r2SCAN predicts that cubic AgY2Ga (space group Fm-3m) has a density of electronic states g(E) within roughly 0.2 eV on either side of the Fermi level of 0.606 states/eV per atom, an average Fermi velocity of 3.418 10⁵ m/s, a polycrystalline shear modulus in the Voigt-Reuss-Hill approximation of 36.40 GPa, an aggregate Young's modulus Y (VRH) of 93.60 GPa, a stiffness matrix element C11 of 112.1 GPa and a stiffness matrix element C12 of 53.09 GPa.

HSE06 gives hexagonal InTi2O (space group P6_3/mmc) a density of electronic states g(E) within roughly 0.2 eV on either side of the Fermi level of 0.533 states/eV per atom.

HSE06 predicts that tetragonal Nb3ZrC4 (space group I4/mmm) has a density of electronic states g(E) within roughly 0.2 eV on either side of the Fermi level of 0.283 states/eV per atom.

PBEsol gives Ag5Cu (space group Pmmm) a density of electronic states g(E) within roughly 0.2 eV on either side of the Fermi level of 0.265 states/eV per atom.

r2SCAN gives IrCu3 (space group Pmm2) a density of electronic states g(E) within roughly 0.2 eV on either side of the Fermi level of 0.646 states/eV per atom, a ħω_p (directional average) of 5.706 eV and a directionally averaged resistivity–mean free path product of 7.951 10⁻¹⁶ Ω m².

WC gives orthorhombic ZnAg2 (space group Fmmm) a density of electronic states g(E) within roughly 0.2 eV on either side of the Fermi level of 0.270 states/eV per atom and an average Fermi velocity of 11.44 10⁵ m/s.

PBEsol gives rhombohedral Ba2SiAl (space group R3m) (in the Ba2GaAl lattice) a density of electronic states g(E) within roughly 0.2 eV on either side of the Fermi level of 1.014 states/eV per atom, an average Fermi velocity of 3.306 10⁵ m/s, a ħω_p (directional average) of 3.227 eV, an in-plane Drude plasma frequency of 3.689 eV, a bare c-axis plasma frequency ω_p,c of 2.007 eV and a directionally averaged resistivity–mean free path product of 18.03 10⁻¹⁶ Ω m².

LDA (VWN) gives tetragonal Nb2TiYGe2 (space group P4mm) (in the YScNb2Ge2 lattice) a density of electronic states g(E) within roughly 0.2 eV on either side of the Fermi level of 0.905 states/eV per atom.

HSE06 predicts that monoclinic AlZn3La2 (space group Cm) has a density of electronic states g(E) within roughly 0.2 eV on either side of the Fermi level of 0.552 states/eV per atom.

LDA gives tetragonal ordered Nb0.5Ta0.5WMo2 (space group P4/mmm) a density of electronic states g(E) within roughly 0.2 eV on either side of the Fermi level of 0.462 states/eV per atom.

HSE06 predicts that monoclinic Al2Mo3Nb2Ta (space group C2) has a density of electronic states g(E) within roughly 0.2 eV on either side of the Fermi level of 0.715 states/eV per atom.

HSE06 gives tetragonal Co2IrGeSi2 (space group P4mm) a density of electronic states g(E) within roughly 0.2 eV on either side of the Fermi level of 0.332 states/eV per atom.